Simulation summary

amorphous InGaZnO4 (a-InGaZnO4), Zn atom (neighbours O at 2.03, 2.04, 2.07 and 2.22 Å; H at 1.71 Å; nearest metal Zn at 3.08 Å; 1.71 Å from the defect) at interstitial H (charge -1; as H on metal; nearest metals Zn at 1.7 Å, In at 1.9 Å, Zn at 2.6 Å, Zn at 3.4 Å and Ga at 3.4 Å)
functional: r²SCAN
remark: not checked against measurements; a learned potential made the glass; usually not the lowest form at this charge; without the cell's charged background, about 0.2 eV higher per unit of positive charge; with the core hole its sign may differ
initial-state Zn 1s binding energy relative to the average for zinc in the defect-free film: 0.39 eV
Zn 1s BE shift (initial state only, same atom, defective minus pristine): 0.42 eV